Simulation summary

ZrTaSi [P4/nmm], (100) surface, 9.5 Å film / vdW-DF3-opt2 / work function 4.3 eV
TiRhGe [P63/mmc], (11-20) surface, 8.6 Å film / PBEsol / work function 4.5 eV
Ni₃Bi₂Te₂, thin (001)-oriented layer, with a thickness of about 12 Å, orientation given in the ordered crystal's own axes / HISS / work function 4.6 eV
Sc₃Cu₄Si₂(101̄0) surface [P6̄2m], 21.9 Å thick film / r²SCAN / work function 3.5 eV
TiMo2Al2, (100) film, about 10 Å thick (on the ordered crystal's own axes) / HSE06 / work function 4.2 eV
SrPtAs(100) surface [I4₁md], 12.8 Å thick film / LDA / work function 3.0 eV
Sr₆InAl(100) surface [I4/mmm], 8.6 Å thick film / LDA / work function 1.9 eV
V₄W₅(110) surface [I4/mmm], 13.0 Å thick film / HSE06 / work function 5.0 eV
Hf₃Co₂Au₃(101̄0) surface [P6̄2m], 18.0 Å thick film / HSE12s / work function 3.8 eV
NbNiSi(001) surface [Pnma], 10.5 Å thick film / PBEsol / work function 4.2 eV
LaCo₂As₂(101) surface [I4/mmm], 7.5 Å thick film / PBEsol / work function 4.3 eV
CaRhSiN(100) surface [P4/nmm], 7.7 Å thick film / r²SCAN / work function 3.6 eV
YTaAl(100) surface [P4/nmm], 10.1 Å thick film / HSE06 / work function 3.5 eV
HfTi₃P₂(100) surface [I4mm], 7.2 Å thick film / r2SCAN+SOC / work function 3.8 eV
NiV2S4 [C2/m], (010) surface, 6.3 Å film / HSE06 / work function 5.4 eV
strontium hexaboride(110) surface [Pm3̄m], 5.9 Å thick film / r²SCAN (remark: doubtful) / work function 4.9 eV; vs experimental value: SrB6 (Pm-3m): work function = 2.67 eV (Richardson constant 0.14 A/cm2K2)
SrCuGe [P213], (001) surface, 6.5 Å film / PBEsol / work function 3.0 eV
NbW8, (100) film, about 10 Å thick, with Mo for the outermost W / PBEsol / work function 4.1 eV
Sc₂TiAs₃(110) surface [I4/mmm], 8.0 Å thick film / HSE06 / work function 3.8 eV
Mg4ZnGa, (110) film, about 12 Å thick / HSE06 / work function 3.9 eV
α-tungsten monoboride(100) surface [I4₁/amd], 4.7 Å thick film / PBEsol / work function 4.6 eV
Co2Pd3Ni [P3m1], (11-20) surface, 6.6 Å film / PBEsol / work function 4.7 eV
Ni₃Te₂Se₄(010) surface [C2/m], 5.5 Å thick film / PBEsol / work function 4.9 eV
CaZn₂GaAl, thin (100)-oriented layer, ~10 Å thick ({100} of the parent tetragonal lattice) / HSEsol / work function 4.0 eV
PtPdNi2 [R3m], (11-20) surface, 4.0 Å film / HSE06 / work function 4.5 eV
V3Cu2 [I4/mmm], (001) surface, 6.9 Å film / GAM / work function 4.4 eV
Ta₅Nb₄Pd(110) surface [P4/mmm], 9.3 Å thick film / PBEsol / work function 4.7 eV
Ti4GaC2S [P-6m2], (11-20) surface, 4.7 Å film / LDA / work function 3.9 eV
ScGeO(100) surface [P4/nmm], 7.4 Å thick film / WC / work function 3.9 eV
Hf₃Ti₂S₁₀, Cl incorporated on the S sublattice (site 3 of 5) in a sheet, 1 out of 20 / PBEsol / work function 5.5 eV
BaSrMgPd(112̄0) surface [R3m], 9.1 Å thick film / AM05 / work function 1.8 eV
Hf₂RuRh(110) surface [P4/mmm], 4.5 Å thick film / LDA / work function 4.3 eV